DFT results

* Al6Pd3Fe2Li in No. 164: r2SCAN meta-GGA highest magnetic moment on any atom 1.92 μ_B, volume magnetization μ0M 0.00 T, abs((N_↑ − N_↓)/(N_↑ + N_↓)) at EF 0.00 %, ferromagnetic stabilization energy relative to the lowest competing magnetic order -75 meV per magnetic atom
* NbKTe2 in No. 166: r2SCAN meta-GGA (remark: the magnetic order is undecided) highest magnetic moment on any atom 1.32 μ_B, volume magnetization μ0M 0.00 T, abs((N_↑ − N_↓)/(N_↑ + N_↓)) at EF 0.00 %
* PdNi3Cr3 in No. 44: r2SCAN meta-GGA highest magnetic moment on any atom 2.93 μ_B, volume magnetization μ0M 0.00 T, abs((N_↑ − N_↓)/(N_↑ + N_↓)) at EF 0.00 %
* Sc2FeCuO5 in No. 31: r2SCAN+U highest magnetic moment on any atom 3.81 μ_B, volume magnetization μ0M 0.00 T, ferromagnetic stabilization energy relative to the lowest competing magnetic order -65.5 meV per magnetic atom